Computed values

Task: estimate the r2SCAN meta-GGA result for the (010) surface plane of orthorhombic cadmium beryllium selenide (CdBeSe$_{2}$) (space group Pna2$_{1}$, orthorhombic).
Answer: surface energy 0.37 J/m2

Task: estimate the r2SCAN meta-GGA result for sulvanite-type Cu$_{3}$TaS$_{4}$.
Answer: density 5.01 g/cm³, energy above competing phases -64 meV/atom and cohesive energy 4.65 eV/atom

Q: What does r2SCAN meta-GGA give for hexagonal intermetallic Y$_{7}$Pt$_{3}$ (space group P6$_{3}$mc, hexagonal)?
A: The shear modulus is 19 GPa and the Young's modulus is 53 GPa.

Q: What does HSE06 hybrid DFT give for pyroxene-type BiGaO$_{3}$ (temperature: 300)?
A: The lattice thermal conductivity in its best direction at 300 K by the Boltzmann equation in HSE06 is 4.26 W/(m K), the mean lattice thermal conductivity with one isotope of each element at 300 K by the Boltzmann equation in HSE06 is 2.92 W/(m K), the share of the heat-carrying phonons' scattering that is by four-phonon collisions at 300 K by the Boltzmann equation in HSE06 is 13.2 %, the free path beyond which half of the heat is carried at 300 K by the Boltzmann equation in HSE06 is 10.7 nm, the lattice thermal conductivity along a at 300 K by the Boltzmann equation in HSE06 is 4.26 W/(m K) and the lattice thermal conductivity along b at 300 K by the Boltzmann equation in HSE06 is 2.77 W/(m K).

Task: estimate the r2SCAN meta-GGA result for Ni3Sn-type Mg$_{0.75}$Cd$_{0.25}$.
Answer: volume 21.2 Å³/atom

Q: What does r2SCAN meta-GGA give for Sc2SiSe (space group I41/amd)?
A: The energy of formation is -1.32 eV/atom.

Q: What does r²SCAN+rVV10 give for Bi2Sb2Te3Se3 (space group R3m)?
A: The shear modulus is 20 GPa and the Young's modulus is 50 GPa.

Task: estimate the DFT (PBEsol) result for tetragonal La$_{8}$Ge$_{5}$Te (space group I$\bar{4}$, tetragonal).
Answer: bulk modulus 56 GPa

Q: What does HSE06 hybrid DFT give for rhombohedral bismuth zirconium oxide (Bi$_{6}$ZrO$_{12}$) (space group R$\bar{3}$, rhombohedral)?
A: The energy of formation is -1.32 eV/atom.

Task: estimate the AMSET without the carriers' screening of phonons (r²SCAN's bands fitted to HSE06's, with spin-orbit coupling) result for Li2PbSiS4 (space group I-42m, #121).
Answer: mobility of electrons at 900 K by AMSET 5 cm²/(V s), peak power factor with electrons at 900 K by AMSET 4.0 μW/(cm K²), Seebeck coefficient with 10¹⁹ electrons per cm³ at 900 K by AMSET -406 μV/K, peak figure of merit with electrons at 900 K for an assumed lattice 0.30, mobility of electrons at 900 K by AMSET along the second-best axis 6 cm²/(V s) and rate at which polar phonons scatter electrons in the pure crystal at 900 K 671.7 per ps

Task: estimate the r2SCAN meta-GGA result for Al2Ge2O7 (space group C2/c).
Answer: net moment 0.00 μB/atom

Task: estimate the Boltzmann equation in r²SCAN+U result for orthorhombic CrVO$_{4}$ (space group Cmcm, orthorhombic).
Answer: share of the lattice thermal conductivity that is tunnelling between modes in r2SCAN+U at 300 K 0.83 % and mean width of the phonons, as a share of their frequency, in r2SCAN+U at 300 K 0.6 %

Q: What does r2SCAN meta-GGA give for Sc2MgO (space group R-3m)?
A: The phonon-limited resistivity at 300 K along the best direction in r2SCAN is 46.08 μΩ cm.

Q: What does r2SCAN meta-GGA give for the (102) surface plane of orthorhombic intermetallic Ti$_{4}$V$_{3}$Mn$_{5}$ (space group Amm2, orthorhombic)?
A: The surface energy is 2.46 J/m2.

Task: estimate the r2SCAN meta-GGA result for Y3GaO6 (space group R-3).
Answer: volume 13.4 Å³/atom

Task: estimate the r²SCAN+U result for quadruple perovskite SrCu$_{3}$Ti$_{4}$O$_{12}$.
Answer: energy of formation -2.58 eV/atom

Q: What does Boltzmann equation in the hybrid HSE06, with O's mass set to 40 give for strontianite (SrCO$_{3}$) (temperature: 300, mass of: O, mass: 40.0)?
A: The share of the lattice thermal conductivity that is tunnelling between modes at 300 K by the Boltzmann equation in HSE06, with one element's mass changed is 15.50 %, the share of the heat-carrying phonons' scattering that is by four-phonon collisions at 300 K by the Boltzmann equation in HSE06, with one element's mass changed is 25.0 %, the free path beyond which half of the heat is carried at 300 K by the Boltzmann equation in HSE06, with one element's mass changed is 8.9 nm, the lattice thermal conductivity along a at 300 K by the Boltzmann equation in HSE06, with one element's mass changed is 1.75 W/(m K), the lattice thermal conductivity along b at 300 K by the Boltzmann equation in HSE06, with one element's mass changed is 1.98 W/(m K) and the lattice thermal conductivity along c at 300 K by the Boltzmann equation in HSE06, with one element's mass changed is 1.89 W/(m K).

Task: estimate the r2SCAN meta-GGA result for monoclinic ZrSi$_{2}$O$_{6}$ (space group C2/c, monoclinic).
Answer: shear modulus 52 GPa and Young's modulus 130 GPa

Q: What does r2SCAN meta-GGA give for orthorhombic strontium lead nitride (Sr$_{7}$Pb$_{3}$N$_{2}$) (space group Pmna, orthorhombic)?
A: The energy of formation is -0.79 eV/atom.

Task: estimate the r²SCAN+U+rVV10 result for monoclinic magnesium vanadium chloride (Mg$_{2}$VCl$_{6}$) (space group C2/m, monoclinic).
Answer: density 2.62 g/cm³ and energy above competing phases 0 meV/atom

Q: What does r²SCAN+rVV10 give for tetragonal BaAg$_{2}$SiS$_{4}$ (space group I$\bar{4}$2m, tetragonal)?
A: The density is 4.68 g/cm³, the energy above competing phases is -25 meV/atom and the cohesive energy is 4.28 eV/atom.

Q: What does Boltzmann equation in the hybrid HSE06 give for PbFCl-type SrBrF?
A: The share of the lattice thermal conductivity that is tunnelling between modes at 300 K by the Boltzmann equation in HSE06 is 7.77 %, the ratio of the best direction's lattice thermal conductivity to the worst's at 300 K by the Boltzmann equation in HSE06 is 2.04, the lattice thermal conductivity in its worst direction at 300 K by the Boltzmann equation in HSE06 is 1.25 W/(m K), the mean width of the phonons, as a share of their frequency, at 300 K by the Boltzmann equation in HSE06 is 3.83 %, the mean lattice thermal conductivity at 300 K by the Boltzmann equation in HSE06 is 2.12 W/(m K) and the mean lattice thermal conductivity in HSE06 at 300 K in grains of 20 nm is 1.48 W/(m K).

Q: What does a photodiode's simulation (drift-diffusion, with HSE06's gap and AMSET on r²SCAN's bands) give for SrAl2Se4 (space group Cccm)?
A: The photodiode bandwidth is 4.37 GHz, the bandwidth-efficiency product is 4.37 GHz, the saturation current density is 386.1 A/cm² and the quantum efficiency at 213 nm is 100 %.

Q: What does HSE06 hybrid DFT give for monoclinic CuAlTeS (space group Cc, monoclinic)?
A: The volume is 22.8 Å³/atom.